Calculated properties

At the DFT (PBEsol) level, cubic LaLuAl2O6 (space group Fm-3m, cubic) shows a mean atomic volume of 10.3 Å³/atom. According to DFT (PBE), monoclinic Sc4InGaN6 (space group C2/m, monoclinic) (-4.5% biaxial strain parallel to (001)) has a unit-cell parameter a of 15.69 Å, a b-axis lattice constant of 3.065 Å, a lattice constant c of 5.729 Å, a crystal density of 5.662 g cm⁻³, an average nearest-neighbour interatomic distance of 2.133 Å and a minimum distance from N to its nearest neighbors of 2.085 Å. At the DFT (r2SCAN) level, t-zirconium oxide (pressurized to 5 GPa) shows a minimum optical phonon frequency ω_min at the Γ point (imaginary modes negative) of 134.3 cm⁻¹. At the DFT (PBE) level, zinc blende ZnTe (remark: doubtful) shows a low-frequency dielectric constant of 12.1. Experiment gives it a static permittivity of 10.4 (cubic, 300 K). According to DFT (LDA), trigonal TiSi5C6 (space group P3m1, trigonal) has an E_form of -0.21 eV per atom. At the DFT (LDA) level, orthorhombic ordered GaP0.75Sb0.25 (space group Amm2, orthorhombic) (remark: without LO-TO splitting) shows a highest-frequency Γ mode without LO–TO splitting of 364 cm⁻¹. At the r²SCAN+rVV10+SOC level, hexagonal zirconium monocarbide (space group P63/mmc, hexagonal) shows a calculated E_gap of 0.00 eV. According to DFT (PBEsol), trigonal ordered HgS0.25Se0.5Te0.25 (space group P3m1, trigonal) (keeping the Cd4SSe2Te lattice) has a calculated E_gap of 0.00 eV. According to AM05, orthorhombic Ni3Au3InSn (space group Pmm2, orthorhombic) has a magnetic moment of 0.07 μB/atom. At the DFT (PBE) level, SnGe (space group P63mc) (+2.4% biaxial strain in the (11-20) plane) shows a strain along the (11-20) plane normal of -1.267 %. According to DFT (PBE), a free-standing 2D crystal of silver(I) iodide has an E_form of -0.35 eV per atom. At the DFT (PBEsol) level, a free-standing 2D crystal of ordered MoS0.5Se1.5 (ε_biax = -0.8% in plane) (remark: doubtful) shows an electron band mass of 0.65 m₀. According to DFT (r2SCAN), tetragonal SrNi2As2 (space group I4/mmm, tetragonal) (+3% biaxial strain parallel to (001)) (remark: without LO-TO splitting) has a highest-frequency Γ mode without LO–TO splitting of 216 cm⁻¹. According to PBEsol+D3, demicheleite-(Br) (bismuth sulfide bromide) has an electron band mass of 0.39 m₀. At the DFT (PBEsol) level, tetragonal NaCuMgTe2 (space group P-4m2, tetragonal) (remark: doubtful) shows an average ε∞ of 7.336 and a direction-averaged n(0) of 2.708. According to WC, tetragonal Au2HgSiTe4 (space group I-42m, tetragonal) has an E_form of 0.08 eV per atom.